First-principles data

At the r²SCAN+rVV10 level, the Br_S defect (next to 2 Si) in ordered Sn0.5Si0.5S2 (space group P-4m2) (sublattice concentration 1/16) (remark: doubtful: it includes the strain energy of another functional's geometry) shows an energy of substitution of 1.00 eV.
At the HSE06 level, the V_Sc^{×} defect in AlScYN3 (space group P3m1) (24 atoms/cell) (remark: doubtful) shows a calculated largest energy gap near the Fermi level of 1.002 eV, a net magnetic moment of the simulation cell (spin only) of 2.997 Bohr magnetons and a maximum spin magnetic moment on a single atom of 0.331 Bohr magnetons.
At the RPBE level, the Te_Bi^{×} defect in a sheet of GeBi2Te4 (+1% in-plane biaxial strain, 28-atom supercell, referenced to the pure elements) (remark: doubtful: it includes the strain energy of another functional's geometry) shows an E_form of 1.44 eV.
At the EAM (force field) level, Mo6W (space group R-3) shows a softest optical mode frequency at q = 0 (negative if unstable) of 130.6 cm-1.